silver mercury iodide (AgHgI$_{3}$) in C2/m, monoclinic by r2SCAN+rVV10 => silver 4d occupation number per atom 9.9, silver 4d band centre (filled states only, valence band top at zero) -3.00 eV, mercury 5d occupation number per atom 10, mercury 5d band centre (filled states only, valence band top at zero) -6.66 eV, iodine 5p occupation number per atom 5.4, iodine 5p band centre (filled states only, valence band top at zero) -2.16 eV